Simulation summary

[r²SCAN+rVV10] wurtzite AlN co-doped with Ca (8.33% of cation sites) and Si (8.33% of cation sites), (0001) film at -1% biaxial strain, one quasi-random Al40Ca4Si4N48 cell, uniform polarization reversal through the layered hexagonal structure: volume per cation site (at the transition state) = 19.07 Å³, c/a ratio (at the transition state) = 1.465, calculated band gap (at the transition state) = 3.58 eV